Computed values

bare MgO(100), one impact of a neutral 35 eV Ar atom, incident along the normal, aimed at a point 0.1 Å from the middle of the widest gap between the top atoms, on a line that passes 1.40 Å from O at the top and 1.45 Å from Mg at the top, slab at 0 K by r2SCAN molecular dynamics (remark: not checked against measurements; one trajectory, not a mean) → number of slab bonds that remain broken 0.00
wurtzite aluminum nitride, zinc-on-aluminum substitution (Zn_Al), charge +1, spin 1, about Cs symmetry, nucleus: Zn with 4 N at 1.92 to 2.15 Å, part of the defect, 2.12 Å from the atom with the most spin by DD-PBE0 on HSE06 geometries (remark: the isotropic part lacks core polarization) → isotropic part of the zinc-67 hyperfine coupling -68.2 MHz, b(⁶⁷Zn) (hyperfine convention A∥ = a + 2b) -2.16 MHz
amorphous InGaZnO_x (In/Ga/Zn molar ratio 10/1/1), O atom (bonded to 3 In; 1.79 Å from the defect) at interstitial H (charge +1; as a hydroxyl; nearest metals Zn at 2.5 Å, In at 2.8 Å, In at 2.9 Å, In at 2.9 Å and In at 3.0 Å) by r2SCAN (remark: not checked against measurements; a learned potential made the glass; without the cell's charged background, about 0.2 eV higher per unit of positive charge; with the core hole its sign may differ) → O 1s binding energy shift in the initial-state approximation, relative to the O mean in the pristine film 0.22 eV, initial-state O 1s core-level binding energy shift relative to the same atom in the defect-free structure 0.39 eV
non-crystalline Ga-Zn oxide of metal composition Ga:Zn = 1:1, Zn atom (bonded to 4 O and 1 H; to 4 O without the defect; 1.99 Å from the defect) at interstitial H (charge -1; as H on metal; nearest metals Zn at 1.6 Å, Zn at 2.0 Å, Zn at 3.2 Å, Ga at 3.2 Å and Zn at 3.5 Å) by r2SCAN (remark: such values missed their lab check; a learned potential made the glass; usually not the lowest form at this charge) → zinc-67 quadrupolar coupling C_Q 25.3 MHz, quadrupolar asymmetry 0.35
Sr/Mo co-doped tetragonal ZrO2 (P42/nmc) with 3.12% Sr and 3.12% Mo on the cation sites, cell and ions relaxed to zero stress, single Zr30SrMoO64 SQS cell by r2SCAN+rVV10 → average bond distance of Mo to its bonded neighbors 1.794 Å
the aqueous half-reaction [MoO3F(H2O)]⁻ + H2O + H⁺ + e⁻ ⇌ [MoOF(OH)3(H2O)]⁻ by r2SCAN-D4/SMD//B3LYP-D4 with no outer waters (remark: the same calculation in ωB97M-V/SMD missed its lab check; the method's mean absolute error on like measurements is 0.26 V) → E° vs SHE -0.39 V
Ta(CH3O)5(NH2)_ad + H_ad → Ta(CH3O)4(NH2)_ad + CH3OH_ad on TaN(10-11) (ε phase, N-terminated) by rev-vdW-DF2 (remark: this method puts whole depositions too far uphill; a bond is so stretched that an adsorbate may be little more than its pieces) → reaction energy for separately adsorbed reactants and products -0.28 eV
HfO2 on (001)-oriented Ge, Ge dangling bond (backed by three Ge) (charge 0; spin moment 1 μB; 0.4 Å into the Ge from the interface; nearest its centre are Ge at 0.0 Å, Ge at 2.5 Å and Ge at 2.5 Å) in a stack by PBEsol on HSE06 geometries (remark: atoms' shifts narrowly missed their lab check; one small model of the interface; includes a wider rearrangement of the stack) → Ge 2p ΔBE due to the defect (initial state, single atom, r = 3.7 Å from the defect centre) 0.00 eV, Ge 2p ΔBE due to the defect (initial state, single atom, r = 3.8 Å from the defect centre) 0.02 eV, Hf 4f ΔBE due to the defect (initial state, single atom, r = 3.9 Å from the defect centre) 0.17 eV, Ge 2p ΔBE due to the defect (initial state, single atom, r = 4.0 Å from the defect centre) -0.03 eV, O 1s ΔBE due to the defect (initial state, single atom, r = 4.0 Å from the defect centre) 0.13 eV, Hf 4f ΔBE due to the defect (initial state, single atom, r = 4.0 Å from the defect centre) 0.15 eV